{"formula": "HfSn2", "case": "(0001)-cut slab, ca. 13 Å thick, outermost tin exchanged for gallium", "xc": "PBE", "density of states within about 0.2 eV of the Fermi energy [states/eV per atom]": 0.556}
{"formula": "orthorhombic ZrPtGe2", "sg": "Pmn21, no. 31", "xc": "PBEsol", "density of states within about 0.2 eV of the Fermi energy [states/eV per atom]": 0.393}
{"formula": "orthorhombic CeLaTe6", "sg": "Amm2, no. 38", "case": "2D sheet, 2-layer stack", "xc": "LDA", "remark": "doubtful", "density of states within about 0.2 eV of the Fermi energy [states/eV per atom]": 0.770, "spin polarization near the Fermi level [%]": 57.02}
{"formula": "monoclinic MoReS4", "sg": "Pm, no. 6", "case": "2D sheet, 2-layer stack", "xc": "r2SCAN+rVV10", "density of states within about 0.2 eV of the Fermi energy [states/eV per atom]": 0.516}
{"formula": "L12 LaSn3", "sg": "Pm-3m", "case": "(111) surface, 13.7 Å film", "xc": "revPBE", "remark": "doubtful", "density of states within about 0.2 eV of the Fermi energy [states/eV per atom]": 0.535}
{"formula": "SrSnP", "sg": "P4/nmm", "case": "(100) surface, 10.8 Å film", "xc": "PBEsol", "density of states within about 0.2 eV of the Fermi energy [states/eV per atom]": 0.331}
{"formula": "monoclinic CoNiSi4(100) slab", "sg": "C2/m, no. 12", "case": "12.3-Å-thick slab", "xc": "r²SCAN", "density of states within about 0.2 eV of the Fermi energy [states/eV per atom]": 0.239}
{"formula": "NaAlGe", "sg": "P4/nmm", "case": "(100) surface, 6.3 Å film", "xc": "MS2", "density of states within about 0.2 eV of the Fermi energy [states/eV per atom]": 0.302}
{"formula": "orthorhombic Hf2TiCN2(010) slab", "sg": "Imm2, no. 44", "case": "11.3-Å-thick slab", "xc": "PBE+rVV10L", "density of states within about 0.2 eV of the Fermi energy [states/eV per atom]": 0.365}
{"formula": "orthorhombic Co3Cu2(001) slab", "sg": "Immm, no. 71", "case": "6.1-Å-thick slab", "xc": "LDA", "density of states within about 0.2 eV of the Fermi energy [states/eV per atom]": 1.423, "spin polarization near the Fermi level [%]": -67.75, "maximum site-projected spin moment [μ_B]": 1.668}
{"formula": "L10 MnGa", "xc": "PBEsol", "density of states within about 0.2 eV of the Fermi energy [states/eV per atom]": 0.483, "mean carrier speed at the Fermi energy [10⁵ m/s]": 5.100, "spin polarization near the Fermi level [%]": -30.19, "maximum site-projected spin moment [μ_B]": 2.642}
{"formula": "rhombohedral In3Te4", "sg": "R-3m, no. 166", "case": "2D sheet, 1 monolayer", "xc": "PBE+D3(BJ)", "density of states within about 0.2 eV of the Fermi energy [states/eV per atom]": 0.195}